We ran r²SCAN+rVV10 with HSE06 band edges on Fm-3m Na2S(111) on P42/mnm MgF2(101), fit 3 and found that its E_v(film) - E_v(substrate) is 5.32 eV and its E_c(film) - E_c(substrate) is -0.721 eV.
We ran r²SCAN+rVV10 with HSE06 band edges on Cmcm TlI(010) on P42/nmc ZrO2(100) and found that its E_v(film) - E_v(substrate) is 1.99 eV and its E_c(film) - E_c(substrate) is -1.45 eV.